Computed values

La₂Pt₃Zn (Fmmm) / r²SCAN / plasma energy 3.44 eV / r.m.s. Fermi speed 4.36 ×10⁵ m/s / electrical resistivity times electron MFP 19.5 ×10⁻¹⁶ Ω m² / minimum plasma frequency 3.13 eV / maximum Drude plasma frequency 3.95 eV / ρλ along the most favorable axis 14.3 ×10⁻¹⁶ Ω m²
Ni4Pt4Cu (I4/mmm) / r²SCAN / plasma energy 5.30 eV / r.m.s. Fermi speed 3.93 ×10⁵ m/s / electrical resistivity times electron MFP 8.94 ×10⁻¹⁶ Ω m² / minimum plasma frequency 5.04 eV / maximum Drude plasma frequency 5.43 eV / ρλ along the most favorable axis 8.84 ×10⁻¹⁶ Ω m²
CaEuAu₂Bi₂ (P3m1) / r²SCAN+rVV10 / plasma energy 1.12 eV / r.m.s. Fermi speed 4.57 ×10⁵ m/s / electrical resistivity times electron MFP 201 ×10⁻¹⁶ Ω m² / minimum plasma frequency 0.65 eV / maximum Drude plasma frequency 1.30 eV / ρλ along the most favorable axis 161 ×10⁻¹⁶ Ω m²
AuGaSn2 (R3m) / r²SCAN / plasma energy 7.77 eV / r.m.s. Fermi speed 11.7 ×10⁵ m/s / electrical resistivity times electron MFP 10.0 ×10⁻¹⁶ Ω m² / minimum plasma frequency 7.41 eV / maximum Drude plasma frequency 8.44 eV / ρλ along the most favorable axis 8.65 ×10⁻¹⁶ Ω m²
BaPt₂Ga₅ (Immm) / r²SCAN / plasma energy 4.86 eV / r.m.s. Fermi speed 8.07 ×10⁵ m/s / electrical resistivity times electron MFP 18.0 ×10⁻¹⁶ Ω m² / minimum plasma frequency 3.98 eV / maximum Drude plasma frequency 5.65 eV / ρλ along the most favorable axis 13.5 ×10⁻¹⁶ Ω m²
Mg2Ag2Zn5Al (P4/mbm) / r²SCAN / plasma energy 5.94 eV / r.m.s. Fermi speed 9.19 ×10⁵ m/s / electrical resistivity times electron MFP 14.2 ×10⁻¹⁶ Ω m² / minimum plasma frequency 4.76 eV / maximum Drude plasma frequency 7.78 eV / ρλ along the most favorable axis 9.33 ×10⁻¹⁶ Ω m²
La₂Pd₃AuAl₄ (P4̄m2) / r²SCAN / plasma energy 4.34 eV / r.m.s. Fermi speed 4.50 ×10⁵ m/s / electrical resistivity times electron MFP 12.3 ×10⁻¹⁶ Ω m² / minimum plasma frequency 3.11 eV / maximum Drude plasma frequency 4.84 eV / ρλ along the most favorable axis 9.70 ×10⁻¹⁶ Ω m²
Ca₂YZn₄Ge₄ (Immm) / r²SCAN / plasma energy 3.55 eV / r.m.s. Fermi speed 5.52 ×10⁵ m/s / electrical resistivity times electron MFP 23.0 ×10⁻¹⁶ Ω m² / minimum plasma frequency 2.19 eV / maximum Drude plasma frequency 4.09 eV / ρλ along the most favorable axis 16.9 ×10⁻¹⁶ Ω m²